Simulation summary

HSE06 hybrid DFT run on MgO (Fm-3m), Os on Mg's site, charge -1, spin 1/2, about D4h symmetry, nucleus: Mg with 6 O at 1.90 to 2.13 Å, 4.33 Å from the atom with the most spin, mean of 2 alike finished: quadrupole coupling eQVzz/h of ²⁵Mg = -13.0 MHz, field-gradient asymmetry η = 0.00, net spin on the atom (in its Voronoi cell) = 0.011 electrons, net s spin on the atom (in its PAW sphere) = 0.004 electrons, net p spin on the atom (in its PAW sphere) = 0.003 electrons, net d spin on the atom (in its PAW sphere) = 0.001 electrons
a mean-field microkinetic model on rev-vdW-DF2 (worse than guessing on published processes) run on thermal ALD of Mo on Mo(111) from MoO2Br2, then H2, doses: 10 Pa for 2 s then 100 Pa for 10 s, with 5 s purges (remark: this model missed its lab check; a real surface may go on oxidising; no growth of Mo, with solid MoO2 favoured; that may be false, as this functional puts deposition too far uphill) finished: net Mo growth per cycle (100 °C) = 0.00 atoms/nm², net Mo growth per cycle (200 °C) = 0.00 atoms/nm²
rev-vdW-DF2 run on CO-precovered Ru(0001) (9.8 CO per nm²) with adsorbed CH3CH(CH3)OH, surface cell area 1.02 nm² (remark: this method missed its lab check on clean surfaces) finished: adsorption energy (negative if bound) = -1.04 eV, change in adsorption energy from the clean surface (positive if weaker) = -0.13 eV
HSE06 hybrid DFT run on Si on Ga's site in free-standing monolayer GaTe finished: most stable charge with Fermi level in mid gap = 1 e, highest stable charge = 1 e, lowest stable charge = -1 e
HSE06 on r2SCAN geometries run on amorphous oxide with a metal composition of In:Ga:Zn = 3:2:1, Ga atom (neighbours O at 1.81, 1.85 and 1.93 Å; H at 1.66 Å; nearest metal In at 3.16 Å; 1.66 Å from the defect) at an O vacancy holding one H (charge +1; as H on metal; the missing O was bonded to 2 In, 1 Ga and 1 Zn; nearest metals Ga at 1.9 Å, Zn at 2.1 Å, In at 2.3 Å, In at 2.7 Å and In at 3.2 Å) (remark: such values missed their lab check; a learned potential made the glass) finished: quadrupole coupling C_Q of ⁷¹Ga = -18.1 MHz, field-gradient asymmetry η = 0.71
B2GP-PLYP-D3(BJ)//ωB97X-D3(BJ) run on gas-phase dissociative electron attachment e⁻ + Nb(O)HEt2 → Nb(O)Et2 + H⁻ (remark: not checked against measurements) finished: thermochemical threshold energy at 0 K = 2.51 eV
PBEsol on HSE06 geometries run on wurtzite gallium(III) nitride (No. 186), pair made of manganese at the gallium position and tin at the gallium position, charge 0, spin 5/2, about C1 symmetry, nucleus: N with 2 Ga at 1.92 to 1.93 Å, 1 Sn at 2.00 Å and 1 Mn at 2.09 Å, 2.09 Å from the atom with the most spin finished: isotropic ¹⁴N hyperfine coupling a = 2.08 MHz, axial ¹⁴N hyperfine coupling b (A∥ = a + 2b) = 0.41 MHz, quadrupole coupling eQVzz/h of ¹⁴N = -1.61 MHz, net spin on the atom (in its Voronoi cell) = 0.090 electrons
r2SCAN+rVV10 run on amorphous SiO2 with 4.1 OH/nm², band of the twist of CH2 bonded to two C (one mode per cell) at the reacting site after the step O-H* + O-Si(nPr)Cl2* → (O)2Si(nPr)Cl* + HCl (earlier: Si(nPr)Cl3 binds at O-H and loses Cl as HCl), cell area 1.5 nm² (remark: not checked against measurements; one small patch, and a learned potential made the glass; the product may have lower forms) finished: infrared intensity (per cell, field normal to the surface) = 0.0 km/mol
r2SCAN on r2SCAN+rVV10 geometries run on bare anatase-phase TiO2 (101) substrate, intact adsorbed NF3, adsorbed at an areal density of 0.86/nm² (remark: at best metastable, as a reacted form is lower) finished: shift of the vacuum level by the adsorbate (relative to the adsorbate-free surface) = -0.18 eV
B2GP-PLYP-D3(BJ)//ωB97X-D3(BJ) run on gas-phase dissociative ionization e⁻ + BMe2(OPh) → BMe(OPh) + CH3⁺ + 2 e⁻ (remark: not checked against measurements) finished: thermochemical threshold energy at 0 K = 14.13 eV
r2SCAN meta-GGA run on cubic boron arsenide (No. 216), copper at the boron position, most stable geometry for each charge state (remark: not checked against measurements) finished: lowest principal value of the elastic dipole (positive if it expands the crystal) (charge -1, Fermi level at the valence band top) = 4.6 eV, middle principal value of the elastic dipole (positive if it expands the crystal) (charge -1, Fermi level at the valence band top) = 12.4 eV, highest principal value of the elastic dipole (positive if it expands the crystal) (charge -1, Fermi level at the valence band top) = 12.4 eV
harmonic transition-state theory on optB88-vdW//rev-vdW-DF2 run on Si3H8(a) → SiH3SiH2(a) + SiH3(a) on Si-terminated CoSi2(111) with 3.6 adsorbed CO per nm², surface cell area 1.12 nm² (remark: the same calculation in rev-vdW-DF2 missed its lab check on clean surfaces' barriers) finished: log10 of the forward rate constant in s⁻¹ (200 °C) = 1.2, log10 of the forward rate constant in s⁻¹ (300 °C) = 3.0, log10 of the forward rate constant in s⁻¹ (400 °C) = 4.2, log10 of the reaction probability per collision from the gas (300 °C, if the layer doesn't block it) = -8.4